Calculated properties

We ran HSE06 on In3AlO6 (Ia-3, no. 206) and found that its formation enthalpy is -1.94 eV atom⁻¹. When osmium tetraphosphide (P-1, no. 2) is calculated with r2SCAN+rVV10, the formation enthalpy is -0.25 eV atom⁻¹. When TaAu12 (Im-3, no. 204) is calculated with r2SCAN, the formation enthalpy is 0.03 eV atom⁻¹. We ran r2SCAN on Cs3GdSc2O6 (C2/m) and found that its formation enthalpy is -2.79 eV atom⁻¹. When BaZn3Al2 (Pnma, no. 62) is calculated with LDA, the formation enthalpy is -0.23 eV atom⁻¹. When CuNi16IrO18 (P312) is calculated with r2SCAN+U, the formation enthalpy is -1.11 eV atom⁻¹. When ZrMnSi (Pnma, no. 62) is calculated with r2SCAN, the formation enthalpy is -0.77 eV atom⁻¹. We ran r2SCAN+rVV10 on Mg3ZnSb2N6 (P21) and found that its formation enthalpy is -0.44 eV atom⁻¹. When LaYSc2O6 (Pmc21, no. 26) is calculated with PBE0, the formation enthalpy is -3.70 eV atom⁻¹. We ran r2SCAN on Na4Mg3CdH12 (P-1, no. 2) and found that its formation enthalpy is -0.22 eV atom⁻¹. When D023-ZrGa3 is calculated with revTPSS, the formation enthalpy is -0.61 eV atom⁻¹. When PmAlO3 (Pnma, no. 62) is calculated with r2SCAN, the formation enthalpy is -3.62 eV atom⁻¹. When Bi8Al2CrSi9O36 (P1, no. 1) is calculated with r2SCAN, the formation enthalpy is -2.35 eV atom⁻¹. When Mn3Al2Si4 (C2, no. 5) is calculated with r2SCAN, the formation enthalpy is -0.21 eV atom⁻¹. When CaLuSi2 (P21/m, no. 11) is calculated with r2SCAN, the formation enthalpy is -0.66 eV atom⁻¹. When lithium hafnium chloride (P-31m, no. 162) is calculated with HSE06+D3, the formation enthalpy is -2.07 eV atom⁻¹.